Simulation summary

Ca3WN3 (P63/m), (0001) surface, 5.0 Å film by r2SCAN meta-GGA => density of states within about 0.2 eV of the Fermi level 0.670 states/eV per atom
monoclinic Y2IrNi (P21/m, No. 11), (100) surface plane, 5.2 Å thick film by r2SCAN meta-GGA => surface energy 0.99 J/m2
monoclinic Cd3Hg3S2Te4 (Pm, No. 6), chlorine atom occupying a tellurium lattice site (site 3 of 4), sublattice concentration 1/8 by DFT (PBEsol) => substitution energy -0.43 eV
MgYPt2 (P4/mmm), (110) surface, 9.8 Å film by BLYP => work function 2.96 eV
orthorhombic ordered InP0.5Sb0.5 (Amm2, No. 38) by r2SCAN meta-GGA => volume 25.3 Å³/atom
monoclinic MgCd3SSe3 (Cm, No. 8), (010) surface plane, 4.2 Å thick film by DFT (PBEsol) => surface energy 0.32 J/m2
tetragonal PdNi4Cu4 (I4/mmm, No. 139), (001) surface plane, 3.5 Å thick film by PBEsol+DMFT => largest lasting moment of a d shell in the paramagnet 0.665 μB, largest instantaneous moment of a d shell 1.021 μB
orthorhombic TaAsTe (Immm, No. 71), (100) surface plane, 3.6 Å thick film by HSE06 hybrid DFT (remark: doubtful: it includes the strain energy of another functional's geometry) => surface energy 0.96 J/m2
BaMgBiH (P3m1), (11-20) surface, 4.8 Å film by HSE06 hybrid DFT => ionization energy 3.95 eV
rhombohedral Na2Li2PbSb2 (R-3m, No. 166), (0001) surface plane, 8.4 Å thick film by HISS+SOC => calculated band gap 0.73 eV
monoclinic HfTaTi2Se8 (Cm, No. 8), atomically thin sheet, number of layers: 2 by rVV10 => cleavage energy 0.45 J/m2
tetragonal BaIrRhB2 (I-4m2, No. 119) by PBEsol+DMFT => largest lasting moment of a d shell in the paramagnet 0.019 μB, largest instantaneous moment of a d shell 1.206 μB, mass enhancement of the quasiparticles 1.018
Pd2Zn5, (100)-oriented film, around 13 Å in thickness by DFT (PBEsol) => lattice constant a 2.709 Å, lattice constant b 8.707 Å, mean distance to the nearest neighbour 2.555 Å, height between the outermost atoms 12.24 Å
monoclinic NaLi2LaBi2 (C2/m, No. 12), neutral bismuth vacancy, 24-atom simulation cell by HSE06 hybrid DFT (remark: doubtful) => net spin moment of the cell 0.250 μB, largest spin moment on one atom 0.022 μB
monoclinic Sn2MnTe4 (C2/m, No. 12), (100) surface plane, 13.5 Å thick film by DFT (PBEsol) => net magnetic moment 0.54 μB/atom
Ti3SiGe2 (P63/mmc), neutral Si vacancy, 36-atom cell by HSE06 hybrid DFT => density of states within about 0.4 eV of the Fermi level 0.315 states/eV per atom
monoclinic AgBiW2O8 (C2/m, No. 12), neutral interstitial hydrogen atom, supercell size: 24 atoms, reference: pure elements by HSE06 hybrid DFT (remark: doubtful: it includes the strain energy of another functional's geometry) => formation energy 0.43 eV
Ba2BiTaO6 (R-3), K substituting for Bi, 1 in 4 by r2SCAN meta-GGA => lattice constant a 6.077 Å, lattice constant c 14.79 Å, mean distance from the doped site to its 6 nearest neighbours 2.469 Å, change in volume per atom -0.528 %
rhombohedral Pt3NiCuAl3 (R3, No. 146), neutral platinum antisite on the nickel site, 32-atom simulation cell by DFT (PBEsol) => density of states within about 0.4 eV of the Fermi level 0.411 states/eV per atom
cubic MgZrIrCo (F-43m, No. 216), platinum atom occupying a cobalt lattice site, sublattice concentration 1/8 by DFT-LDA (remark: doubtful) => net spin moment of the cell 0.013 μB
tetragonal LaRhPdSbAs (P4/nmm, No. 129), neutral rhodium vacancy, supercell size: 30 atoms, reference: pure elements by HSE06 hybrid DFT (remark: doubtful: it includes the strain energy of another functional's geometry) => formation energy 2.09 eV
tetragonal NbPd2 (I4/mmm, No. 139), (110) surface plane, 9.4 Å thick film by DFT (PBEsol) => surface energy 1.95 J/m2
monoclinic CaY2ZrP4 (P2/m, No. 10), scandium atom occupying a zirconium lattice site, sublattice concentration 1/4 by MS-B86bl => density of states within about 0.4 eV of the Fermi level 0.193 states/eV per atom
orthorhombic V2Ru2Ga (Cmcm, No. 63), (010) surface plane, 10.6 Å thick film by r2SCAN+SOC => surface energy 3.31 J/m2